Q: What does r2SCAN+SOC give for C1 N1 Nb1 W1 (space group Fdd2)?
A: The mean density of states in a window of roughly ±0.4 eV centred on EF is 0.113 states/eV per atom.

Q: What does LDA give for Mo1 Re1 S2 Se2 (space group Pm)?
A: The mean density of states in a window of roughly ±0.4 eV centred on EF is 0.191 states/eV per atom.

Task: estimate the optB86b-vdW result for klockmannite CuSe (space group P6_3/mmc).
Answer: mean density of states in a window of roughly ±0.4 eV centred on EF 0.336 states/eV per atom

Task: estimate the r²SCAN result for Re1 S8 W3 (space group P-6m2) (at a pressure of 1.5 GPa).
Answer: mean density of states in a window of roughly ±0.4 eV centred on EF 0.249 states/eV per atom

Q: What does revPBE give for Al1 As1 In2 N2 (space group Pm)?
A: The mean density of states in a window of roughly ±0.4 eV centred on EF is 0.109 states/eV per atom.

Task: estimate the GGA-PBE result for NbWCr2N2 (space group P4/nmm) (-0.75% biaxial strain in the (100) plane).
Answer: mean density of states in a window of roughly ±0.4 eV centred on EF 0.441 states/eV per atom, strain energy 1.942 meV/atom and average in-plane normal stress (+ tensile, − compressive) -3.912 GPa

Q: What does revPBE give for O4 Pb1 V1 (space group I4_1/amd)?
A: The mean density of states in a window of roughly ±0.4 eV centred on EF is 0.312 states/eV per atom.

Q: What does GGA-PBEsol give for Nb1 O8 Ta3 (space group C2/m) (remark: doubtful: the average over energy may be far from the value at the Fermi level itself, and can even change the other way)?
A: The mean density of states in a window of roughly ±0.4 eV centred on EF is 0.417 states/eV per atom.

Task: estimate the GGA-PBE result for Hf1 Nb1 O8 Zr2 (space group P-4m2) (at a pressure of 12 GPa) (remark: doubtful).
Answer: mean density of states in a window of roughly ±0.4 eV centred on EF 0.257 states/eV per atom

Q: What does GGA-PBEsol give for RuFe2Pd (space group P4/mmm) (-2.4% uniaxial strain along [100], other dimensions held) (remark: doubtful)?
A: The mean density of states in a window of roughly ±0.4 eV centred on EF is 1.267 states/eV per atom, the max. atomic spin moment ms is 2.748 Bohr magnetons, the strain energy is 6.248 meV/atom and the axial stress under uniaxial loading (tensile positive) is -6.203 GPa.

Task: estimate the GGA-PBEsol result for Ir3 Ni1 Si8 (space group Pmmm).
Answer: mean density of states in a window of roughly ±0.4 eV centred on EF 0.277 states/eV per atom

Q: What does LDA give for HfTiTa2Nb2C6 (space group P3m1) (+2.4% uniaxial strain along [0001])?
A: The mean density of states in a window of roughly ±0.4 eV centred on EF is 0.309 states/eV per atom, the strain energy is 9.117 meV/atom and the axial stress under uniaxial loading (tensile positive) is 11.25 GPa.

Q: What does r²SCAN give for Al2 C4 Ti3 W3 (space group P-3m1)?
A: The mean density of states in a window of roughly ±0.4 eV centred on EF is 0.322 states/eV per atom.

Task: estimate the LDA result for Mo1 Se4 Ta1 (space group P-3m1).
Answer: mean density of states in a window of roughly ±0.4 eV centred on EF 0.357 states/eV per atom

Q: What does r2SCAN+rVV10 give for Th2MnN3 (space group C2/m)?
A: The mean density of states in a window of roughly ±0.4 eV centred on EF is 0.355 states/eV per atom and the max. atomic spin moment ms is 2.416 Bohr magnetons.

Task: estimate the GGA-PBEsol result for Hf2ZrTi3H6 (space group Pm).
Answer: mean density of states in a window of roughly ±0.4 eV centred on EF 0.596 states/eV per atom